Calculated properties

| Crystal | Symmetry | Case | Theory | Remark | Result |
|---|---|---|---|---|---|
| xifengite (Fe$_5$Si$_3$) | - | Mo substituting for Si, 1-in-12 replacement | DFT-r2SCAN | doubtful: the reference from which the result counts may be unsound | ΔE$_{sub}$ 2.79 eV |
| orthorhombic CrAs$_2$(010) | Cmc2$_1$ | 22.7 Å thin film | DFT-r2SCAN | - | calculated band gap E$_g$ 0.00 eV |
| hexagonal SnCuZr(11$\bar{2}$0) | P$\bar{6}$m2 | 4.4 Å thin film | DFT-PBEsol | - | workfunction 4.51 eV |
| tetragonal AuNi$_2$Pt$_3$(110) | P4/mmm | 3.9 Å thin film | DFT (LDA) | - | workfunction 5.75 eV |
| cubic ordered Ba$_{0.75}$Ca$_{0.25}$ | Fm$\bar{3}$m | - | r2SCAN-L | - | DOS within ~0.4 eV of E$_F$ 1.535 states/eV per atom |
| orthorhombic AlFe$_6$Si$_5$(001) | Immm | 5.8 Å thin film | DFT (LDA) | - | DOS within ~0.2 eV of E$_F$ 1.016 states/eV per atom; spin polarization ratio near the Fermi energy -21.17 %; maximum atom-resolved spin moment 0.738 μ_B |
| trigonal Al$_3$MgSrSi | P3m1 | - | PET-MAD-S 1.6 (machine-learned potential) | - | heat of formation -0.16 eV per atom |
| KNaEuNbO5 | P4/nmm | - | DFT-PBEsol | - | a 5.649 Å; cell length c 8.220 Å; mass density 4.899 g/cm^3; average nearest-neighbour interatomic distance 2.112 Å; separation of the closest pair of atoms 1.845 Å |
| orthorhombic CuZr$_2$P | Amm2 | - | HISS | - | DOS within ~0.4 eV of E$_F$ 0.417 states/eV per atom |
| monoclinic CdNa$_2$SiSe$_2$S$_2$ | C2 | - | PET-OMAD-S (machine-learned potential) | - | volume 21.8 Å³/atom |
| Ti3Ge | Pm-3n | neutral Ti-on-Ge antisite, 32-atom cell, Ge-rich | DFT-PBEsol | - | formation energy 2.54 eV |
| monoclinic NiSr$_2$Ge$_2$ | C2/m | neutral Sr vacancy (8-fold site), 30-atom cell, chemical potentials of the pure elements | r2SCAN+rVV10 | - | formation energy 2.60 eV |
| alpha-Ta2C | P-3m1 | In substituting for Ta, 1 in 18 | PET-OMat-S (machine-learned potential) | - | ΔE$_{sub}$ 3.25 eV |
| orthorhombic MnCuYTe$_3$ | Cmcm | two-dimensional crystal, 1-layer | rVV10 | doubtful | workfunction 4.57 eV |
| trigonal MoNa$_3$Cl$_6$ | P$\bar{3}$1c | Cr substituting for Mo, 1-in-4 replacement | DFT-PBEsol | - | ΔE$_{sub}$ -1.09 eV |
| monoclinic Ca$_6$O$_5$F | C2/m | - | SevenNet-0 (machine-learned potential) | - | heat of formation -2.87 eV per atom |
| cubic Ta$_4$SrLi$_3$O$_{12}$ | Im$\bar{3}$ | Au substituting for Li, 1-in-6 replacement | WC | - | DOS within ~0.4 eV of E$_F$ 0.141 states/eV per atom |
| CsCl-type InRh | Pm$\bar{3}$m | Zr substituting for In, doped with 12.5% zirconium | DFT (LDA) | - | DOS within ~0.4 eV of E$_F$ 0.502 states/eV per atom |
| hexagonal AlCu$_3$Ti$_2$ | P6$_3$/mmc | - | DFT-HSE06 | doubtful: it includes the strain energy of another functional's geometry | heat of formation -0.24 eV per atom |
| orthorhombic Ga$_2$ZnSr(001) | Cmcm | 10.1 Å thin film | BEEF-vdW | - | DOS within ~0.2 eV of E$_F$ 0.708 states/eV per atom |
| orthorhombic GaAlFe$_4$Ti$_2$ | Pmma | Hf substituting for Ti (14-fold site), doped with 25% hafnium | optB86b-vdW | doubtful | DOS within ~0.4 eV of E$_F$ 0.913 states/eV per atom; spin polarization ratio near the Fermi energy -42.02 %; net spin magnetic moment per cell 7.387 μ_B; maximum atom-resolved spin moment 1.322 μ_B |
| trigonal Au$_2$Ca$_2$PSb | P3m1 | S substituting for Sb, 1-in-9 replacement | DFT-r2SCAN | - | DOS within ~0.4 eV of E$_F$ 0.278 states/eV per atom |
| K3Ta2PbO9 | P-3m1 | neutral K vacancy (site 1 of 2), 30-atom cell | DFT-PBEsol | - | DOS within ~0.4 eV of E$_F$ 0.553 states/eV per atom |
| monoclinic W$_8$Nb$_2$Ta | C2/m | - | DFT-PBEsol | - | volume 16.1 Å³/atom |
| MoCo2Cu | I4/mmm | - | DFT-PBEsol | doubtful: it relaxed to a cell whose proportions differ from the given one's by over 8% | volume 11.5 Å³/atom |
| cubic PtCaP | P2$_1$3 | neutral interstitial N atom, 24-site supercell | mBEEF | - | DOS within ~0.4 eV of E$_F$ 0.346 states/eV per atom |
| rhombohedral TiWHf$_2$C$_4$ | R3m | - | OFR2 | - | calculated band gap E$_g$ 0.00 eV |
| orthorhombic Cd$_3$S$_2$Te(100) | Imm2 | 8.5 Å thin film | HISS+SOC | - | ionization energy 6.49 eV |
| rhombohedral BaSi$_2$ | R$\bar{3}$m | Ge substituting for Si (site 2 of 2), 1-in-16 replacement | DFT-PBEsol | - | ΔE$_{sub}$ -0.10 eV |
| SrAgBi | R-3m | (11-20) surface, 5.0 Å film | BLYP | - | DOS within ~0.2 eV of E$_F$ 0.117 states/eV per atom |
| hexagonal BaLiP(11$\bar{2}$0) | P$\bar{6}$m2 | 4.4 Å thin film | MACE-MPA-0 (machine-learned potential) | - | surface energy γ 0.48 J m⁻² |
| tetragonal Cu$_3$Ag(100) | P4/nmm | 5.5 Å thin film | DFT-PBEsol | - | surface energy γ 1.56 J m⁻² |